Calculated properties

post-reaction complex of the ligand exchange WH(CH3)5 + SiH4 → WH2(CH3)4 + SiH3CH3 in the gas phase, multiplicity: singlet
functional: ωB97M-V//ωB97X-D3(BJ)
remark: not checked against measurements
enthalpy relative to the separated reactants at 298 K: -102.6 kJ/mol

NH2/NH-terminated β-Si3N4(0001) (6.0 and 6.0 nm⁻², respectively), reaction N-H* + GeH4 → N-GeH3* + H2 (first ligand exchange), 1.50 nm² supercell
functional: r2SCAN+rVV10
remark: this method missed its lab check on barriers
activation energy E_a measured from the adsorbed state: 1.90 eV
ΔE‡ relative to separated reactants: 1.66 eV
reverse barrier from the adsorbed products: 1.72 eV
overall ΔE‡ including the desorption step (greatest rise from any state to any that follows it): 1.90 eV

monoclinic ZrO2 (P21/c), As on O's site, on the O site with 3 Zr neighbours at a mean 2.09 Å, net spin 0 μB at charge +5 and 1 μB at charge +4, in a metastable form at charge +4
functional: r2SCAN meta-GGA
remark: it has rearranged away from the named sites; one charge is never the lowest (negative U); the host also self-traps holes; such barriers missed their lab check, and real ones can be far lower
classical activation energy for hole capture at charge +4, from the CC diagram: 0.00 eV

the reaction CH* → C* + H* on Al/Cu-terminated θ-CuAl2(101)
functional: optB88-vdW//rev-vdW-DF2
remark: the same calculation in rev-vdW-DF2 missed its lab check
intrinsic activation energy of the surface step, from the adsorbed reactant: 1.31 eV

CuInP2Se6 monolayer, CuInP2S6 structure type, ε_xx = ε_yy = +1%, relaxed from a polar configuration, dipole along +z
functional: r2SCAN meta-GGA
remark: not checked against measurements
lattice constant a: 6.512 Å
distance between the top and bottom atomic planes: 3.50 Å
out-of-plane dipole moment per unit area P_2D (positive upward): 3.4 pC/m
voltage of the top-side vacuum with respect to the bottom-side vacuum: 0.384 V
average in-plane 2D stress with tension taken as positive: 0.77 N/m

the reaction Al(CH3CH(CH2)CH3)2(Cp)* → Al(CH3CH(CH2)CH3)(Cp)* + CH3CH(CH2)CH3* on Al-terminated D023-ZrAl3(110)
functional: rev-vdW-DF2
remark: this method missed its lab check
intrinsic activation energy of the surface step, from the adsorbed reactant: 0.11 eV
E_TS − E(gas-phase reactant): -1.26 eV

YCl2 + CH3Cl abstraction channel of the gas-phase YCl3 + CH3 reaction
functional: ωB97M-V//ωB97X-D3(BJ)
ratio of the Eckart tunneling-corrected to the uncorrected rate constant for the highest TS at 100 °C: 1
ratio of the Eckart tunneling-corrected to the uncorrected rate constant for the highest TS at 200 °C: 1
ratio of the Eckart tunneling-corrected to the uncorrected rate constant for the highest TS at 300 °C: 1
ratio of the Eckart tunneling-corrected to the uncorrected rate constant for the highest TS at 400 °C: 1

P-doped ZnSe (F-43m, 6.9×10²⁰ cm⁻³, 3.12% of Se sites substituted), periodic neutral impurities, r2SCAN lattice of the undoped host, spin-orbit coupling neglected
functional: LAK on r2SCAN geometries
remark: not checked against measurements
penetration of the Fermi level into the valence band: 0.118 eV
distance of the Fermi level below the bottom of the conduction band: 2.388 eV

clean m-HfO2(-111), N atom (in C8H24N4Ta; bonded to 2 C and Ta; N-C 1.45 to 1.46 Å, N-Ta 2.02 Å) of the adsorbed product of the step Ta(NMe2)5 → Ta(NMe2)4* + NMe2*, adsorbed at an areal density of 0.76/nm²
functional: PBEsol ΔSCF on r2SCAN+rVV10 geometries
remark: its lab check passed, but had no case like this; the product may have lower forms
N 1s binding energy (referenced to the vacuum level of the adsorbate-free surface, calibrated to one measured line): 403.45 eV

4H-SiC, pair made of S on the C site and vanadium on the Si site, 4H polytype, charge +3, C3v symmetry, atom: the defect's S, with 3 Si and 1 V as neighbours
functional: r2SCAN meta-GGA
Einstein frequency along the stiffest axis (all other atoms fixed): 401 1/cm
Einstein wavenumber along the intermediate principal axis (all other atoms fixed): 398 1/cm
Einstein wavenumber along the softest principal axis (all other atoms fixed): 351 1/cm

GaN, pair made of Mn on the Ga site and Be in an interstitial position, charge +1, spin 5/2, about Cs symmetry, nucleus: Be with 3 N at 1.66 to 1.72 Å, 4 Ga at 2.27 to 2.61 Å and 1 Mn at 2.28 Å, part of the defect, 2.28 Å from the atom with the most spin
functional: r2SCAN on HSE06 geometries
isotropic hyperfine coupling constant for ⁹Be: 0.62 MHz
⁹Be dipolar HFC constant A_dip (A∥ = A_iso + 2A_dip): -0.80 MHz
quadrupole interaction constant eQV_zz/h for ⁹Be: 1.75 MHz
∫(ρ↑ − ρ↓) dV over the atom's Voronoi cell: 0.025 electrons

CH3OH/Mo(321) with 1.8 acac nm⁻² preadsorbed, 1.67 nm² cell, acac: acetylacetonate
functional: rev-vdW-DF2
remark: the layer has a lower arrangement that the search missed
nearest surface Mo distance from adsorbate O: 2.32 Å
r_max(C–H), adsorbate-internal bonds: 1.10 Å
intra-adsorbate C–O bond length: 1.46 Å
intra-adsorbate O–H bond length: 1.00 Å

alpha-quartz SiO2, pair made of Ga on the Si site and P on the Si site, minimum-energy configuration at every charge state
functional: HSE06 hybrid DFT
remark: the supercell may bias an open shell's anisotropy; not checked against measurements
change in charged-state formation energy at E_F = VBM, q = +1, hydrostatic ΔV/V = -1.5%: -2 meV
change in charged-state formation energy at E_F = VBM, q = +1, hydrostatic ΔV/V = +1.5%: 6 meV
change in defect formation energy at -2% biaxial strain in the (001) plane for charge state +1, with the Fermi level at the VBM: -10 meV
change in defect formation energy at +2% biaxial strain in the (001) plane for charge state +1, with the Fermi level at the VBM: -4 meV
E_form(ε = -1%) − E_form(ε = 0), uniaxial σ ∥ [100], q = +1, E_F = E_V, lowest-energy orientation: -30 meV
E_form(ε = +1%) − E_form(ε = 0), uniaxial σ ∥ [100], q = +1, E_F = E_V, lowest-energy orientation: -23 meV

O-vacancy–2H complex near the interface of an Al2O3 overlayer on Al0.25Ga0.75N(0001), 0.8 Å into amorphous Al2O3 from interface 1 (Ga face, (0001), of Al0.25Ga0.75N)
functional: HSE06 hybrid DFT
remark: one site in one model; the passivant doesn't stay bonded at the defect; this method missed its lab check
Fermi-contact term A_iso for Ga-69, atom of highest spin density, q = +1: 1526.6 MHz

Si(001) with an overlayer of SiO2 (model 2), Si atom (bonded to 1 H at 1.50 Å, 2 O at 1.64 Å and 1 Si at 2.28 Å; bonded to the added H; 0.5 Å into the amorphous SiO2 from the interface) at interstitial H (charge 0; spin moment 1 μB; 0.1 Å into the Si from the interface) in a stack
functional: r2SCAN ΔSCF on HSE06 geometries
remark: atoms' shifts narrowly missed their lab check; one small model of the interface; the mean of any spin-split line; the frozen core made Si's shifts 12% too large in test molecules
defect-induced shift in the Si 2p binding energy of the same atom: -0.07 eV

dissociation of adsorbed O2 into 2 adsorbed O on Ir(211) precovered with 1.6 MeCp per nm², surface cell area 1.82 nm²
functional: harmonic transition-state theory on rev-vdW-DF2
remark: this method missed its lab check on clean surfaces' barriers; no saddle was found on the path
log10 k_b (s⁻¹ per site, unit coverages) at 300 °C: -9.6

ZrSi2 (Cmcm), vacancy-mediated Re diffusion, on Zr's site, paired with a Zr vacancy, axes c < a < b
functional: r2SCAN meta-GGA
remark: not checked against measurements; an upper bound; activation energies built on it missed their lab check
migration energy along [100]: 4.01 eV
upper bound on E_m for in-plane migration in (010): 4.32 eV
highest transition-state energy among the impurity hops, referenced to the ground-state impurity–vacancy complex: 3.48 eV

diamond cubic Si (Fd-3m), Ga on Si's site next to interstitial Mn, net spin 5 μB at charge +1 and 4 μB at charge 0
functional: r2SCAN meta-GGA
remark: such energies were too low in their lab check
E_em for electron capture at q = +1 (vertical, if radiative): 0.25 eV
vertical excitation energy from the defect level to the CBM, initial charge state 0: 0.37 eV
vertical optical emission energy, defect to valence band, charge 0 before capture: 0.40 eV
vertical photoionisation energy for hole release from charge state +1: 0.53 eV

TDMASn precursor on a clean Ni(111) surface, intact molecule, surface coverage 1.20 nm^-2
functional: rev-vdW-DF2
minimum N-Ni distance between adsorbate N and surface Ni: 1.96 Å

rearranged form of hydroxylated hexagonal La2O3(0001), with OH, after adsorbing 6.7 HCl per nm², reaction HCl(g) → HCl(surface, split or whole), 1.20 nm² cell
functional: HSE06//r2SCAN+rVV10
remark: not checked against measurements; a rebuilt layer, which a real surface needn't reach
mean energy of reaction for raising the coverage from 5.0 per nm² to this value: -1.47 eV

interstitial F at the metastable form of the coincidence interface of C54 TiSi2(001) with N-terminated TiN(111), one solute atom per 1.38 nm², matched at 7:19 surface cells, rotated by 4.2°, TiN strained by -3.1% and -3.6%, with a the shortest axis and c the longest
functional: DFT (PBEsol)
remark: the same calculation in r2SCAN missed its lab check; an idealized interface, with no sites tried inside the TiN; the clean interface may be only metastable; the fracture surfaces are metastable; the conductor would break within itself first
Δ(2γ_int) per solute atom in the Rice-Wang model, solute on the TiSi2 fracture surface (negative = embrittling): -2.86 eV

adsorbed SiI3CH3 on Si/Ti-terminated Ti5Si3(0001)
functional: r2SCAN+rVV10//rev-vdW-DF2
remark: the same calculation in rev-vdW-DF2 missed its lab check on binding energies; run without spin, with rev-vdW-DF2's change with spin added; the program warned about an electronic state; some starts fell apart, so it may be short-lived
adsorption Gibbs free energy ΔG_ads(T, p) at T = 200 °C and p = 10 Pa, harmonic approximation: -0.44 eV
adsorption Gibbs free energy ΔG_ads(T, p) at T = 300 °C and p = 10 Pa, harmonic approximation: -0.17 eV
adsorption Gibbs free energy ΔG_ads(T, p) at T = 400 °C and p = 10 Pa, harmonic approximation: 0.10 eV

adsorbed Ti(CH3)Cl3 splitting into adsorbed TiCl3 and adsorbed CH3 on the Al-terminated (110) facet of Al3Ti, precovered with 7.1 CH3 nm⁻², surface cell area 1.4 nm²
functional: rev-vdW-DF2
remark: the layer has a lower arrangement that the search missed; the saddle has no imaginary mode on a rigid slab; the program warned about an electronic state; the search may have missed a lower arrangement of the layer; the layer is metastable; a lower path may have been missed
Ti-C bond length in the transition state (breaking bond): 3.34 Å
ΔZPE‡ (forward): 0.00 eV

reaction Co(iPr-amd)2* → Co(CH3CH(CH2)NC(CH3)NCH(CH3)CH3)(iPr-amd)* + H* on Co/Si-terminated CoSi(100) precovered with 20.5 Co per nm², 1.56 nm² cell, iPr-amd: N,N'-diisopropylacetamidinate
functional: harmonic transition-state theory on r2SCAN+rVV10//rev-vdW-DF2
remark: the same calculation in rev-vdW-DF2 missed its lab check on clean surfaces' barriers; the energy of spin polarization is rev-vdW-DF2's; the slab's lower magnetic state isn't used; may be too fast, as any rise to the separated fragments isn't counted; may be off by tenths of an eV, from the treatment of spin; may be bound too weakly, as this method favours another spin
log10(k_1/s⁻¹), forward step, T = 200 °C: 7.8
log10(k_1/s⁻¹), forward step, T = 300 °C: 8.7
log10(k_1/s⁻¹), forward step, T = 400 °C: 9.3

amorphous HfO2/monolayer MoS2 stack, O atom (bonded to 3 Hf at 2.02 to 2.13 Å; 1.8 Å from the defect's centre; 3.3 Å into the amorphous HfO2 from the interface) at an O vacancy (charge +2; 4.2 Å into the amorphous HfO2 from the interface) in a stack
functional: r2SCAN ΔSCF on HSE06+D3(BJ) geometries
remark: atoms' shifts narrowly missed their lab check; one small model of the interface
defect-induced shift in the O 1s binding energy of the same atom: 1.10 eV

wurtzite AlN (P63mc), Ga on Al's site next to a vacancy of Al, charge -2, spin 1/2, about Cs symmetry
functional: DD-PBE0 on HSE06 geometries
total net spin on aluminum atoms: 0.00 electrons
total net spin on gallium atoms: 0.00 electrons
total net spin on nitrogen atoms: 1.00 electrons

NbFCl3 + Cl⁻ channel of DEA to gaseous NbFCl4
functional: CCSD(T)//ωB97X-D3(BJ)
remark: not checked against measurements; some of this molecule's thresholds have a large triples correction
thermochemical threshold E_th(0 K): -0.45 eV

GaAs, pair made of Mg on the Ga site and Se on the As site, charge 0, atom: As with 3 Ga at 2.42 to 2.43 Å and 1 Mg at 2.53 Å, 2.5 Å from the defect
functional: r2SCAN meta-GGA
ground-state Bader charge of As: -0.94 e
change in As Bader charge relative to the perfect crystal: -0.27 e

pristine (001) facet of C54-type TiSi2, surface Ti atom (bonded to 8 Si, and to N and Zr of the adsorbate; 0.2 Å above the adsorbate-free surface's top heavy atom) beside reacted ZrCp(NMe2)3 (split into C9H17N2Zr (on Si and Ti) and C2H6N (on Ti)), adsorbed at an areal density of 0.64/nm²
functional: PBEsol ΔSCF on r2SCAN+rVV10 geometries
remark: its lab check passed, but had no case like this; the thin slab distorts; the surface is metastable, as it has a lower form; its calibration, in a metal, may not carry over; other products may be lower
Ti 2p3/2 core-level binding energy relative to E_F (calibrated against one experimental peak): 454.21 eV

wurtzite-structure GaN containing 33.3 at.% calcium and 16.7 at.% niobium relative to total cations, fully relaxed, one Ga24Ca16Nb8N48 SQS, uniform switching through the layered hexagonal (P6_3/mmc) structure
functional: DFT (PBEsol)
remark: not checked against measurements
switching barrier E_b: 96.3 meV per formula unit
ΔE(reversed − initial), same dopant site occupancy: -13.6 meV per formula unit
spontaneous polarization P_s (half the switched charge along c): 108.1 μC/cm²

bixbyite In2O3 (Ia-3), Ti on In's site next to a vacancy of O, on the In site with 6 O neighbours at a mean 2.19 Å, net spin 1 μB at charge +2 and 0 μB at charge +1, in a metastable form at charge +1
functional: HISS
remark: a lower state was found; one charge is never the lowest (negative U); the pair isn't bound at some charges; from an extrapolated curve; such values missed their lab check
reorganization energy in charge state +1, from the optimized geometry of charge state +2: 0.61 eV
electron–phonon coupling strength (Huang–Rhys factor) in charge state +1, from the geometry of charge state +2: 26

amorphous In-Ga oxide (In:Ga = 1:5), 108 O atoms, defect-free, quenched sample 6
functional: HSE06 on r2SCAN geometries
remark: such values missed their lab check; a learned potential made the glass
mean absolute ¹⁷O NQCC (C_Q) over all O nuclei: 5.42 MHz
magnitude of the ¹⁷O quadrupole coupling constant C_Q averaged over the 6 atoms with 2 metal nearest neighbors: 5.31 MHz
magnitude of the ¹⁷O quadrupole coupling constant C_Q averaged over the 94 atoms with 3 metal nearest neighbors: 5.59 MHz
magnitude of the ¹⁷O quadrupole coupling constant C_Q averaged over the 8 atoms with 4 metal nearest neighbors: 3.47 MHz